DFT results

At the r²SCAN+rVV10 level, AuMgLaTe₃ in #11 shows an avg. Bader charge (La) of 1.71 e, an avg. Bader charge (Mg) of 1.65 e, an avg. Bader charge (Au) of -0.35 e and an avg. Bader charge (Te) of -1.00 e.
According to DFT-r2SCAN, Ni₅Y in #191 has a (ρλ)_max (worst transport axis) of 12.1 ×10⁻¹⁶ Ω m² and a transport spin polarization Pt of 8 %.
According to DFT-HSE06, WSr₄N₄Cl₂ in #11 has a computed band-gap energy of 3.22 eV.
According to DFT-r2SCAN, Al₃Ir₂NiY₃ in #189 has an electronic density of states at the Fermi level N(EF) of 0.58 per eV per atom.
According to r²SCAN+SOC, AgRb₂Cl₇ in #12 has an electronic band gap at the r2SCAN+SOC level of 0.77 eV.
At the DFT-r2SCAN level, Na₈Rb₃Cs in #156 shows a (ρλ)_max (worst transport axis) of 36.5 ×10⁻¹⁶ Ω m².
At the r²SCAN shifted to the HSE06 gap level, Ra2AcSbO6 in R-3 shows an ordinary-ray index of refraction at a wavelength of 589 nm of 1.99 and an index of refraction along c at a wavelength of 589 nm of 1.98.
According to DFT-r2SCAN, Rh₃InO₆ in #65 has a largest sphere-integrated spin magnetisation of 0.62 μ_B.
At the DFT-r2SCAN level, Rh₄SiB in #15 shows a hyperbolic bandwidth of 0.00 eV and an average interband contribution to Im(ε) in the 800–2500 nm range of 51.
According to DFT-r2SCAN, Co₈LaSi₅ in #140 has a Si 3p PDOS per atom integrated over occupied states of 3.0 and a Si 3p-band center vs. EF (occupied states) of -4.66 eV.
According to DFT-r2SCAN, In₄Pd₂YSr in #38 has an interband ε2 at 0.5 eV of 61, an interband ε2 at 0.75 eV of 43, an interband ε2 at 1 eV of 29, an interband ε2 at 1.25 eV of 23, an interband ε2 at 1.5 eV of 20 and an interband ε2 at 2 eV of 18.
At the DFT-r2SCAN level, CrIrPd2 in P4/mmm shows a N(EF) with SOC of 1.03 per eV per atom.